First-principles data

compound  symmetry  observed  functional  result
Ca₃SiO₅  I4/m, tetragonal  Ca3SiO5 (hexagonal, R3m): density 3.224 g/cm³  r2SCAN meta-GGA  mass density 3.42 g cm⁻³; cohesive energy (E_coh) 6.03 eV/atom
lithium nickel molybdenum oxide LiNi₇Mo₈O₃₂  Pm, monoclinic  -  r2SCAN meta-GGA  mass density 4.86 g cm⁻³; decomposition energy (negative if stable) 11 meV atom⁻¹; cohesive energy (E_coh) 5.40 eV/atom
L10 PdAg  P4/mmm, tetragonal  -  r2SCAN+rVV10  mass density 11.32 g cm⁻³; decomposition energy (negative if stable) 17 meV atom⁻¹; cohesive energy (E_coh) 3.87 eV/atom; DOS at the Fermi level 0.37 per eV per atom
m-LaNbO₄  -  density 5.906 g/cm³ (monoclinic, powder, X-ray density, XRD unit cell)  r2SCAN meta-GGA  mass density 5.86 g cm⁻³; decomposition energy (negative if stable) -83 meV atom⁻¹; cohesive energy (E_coh) 7.03 eV/atom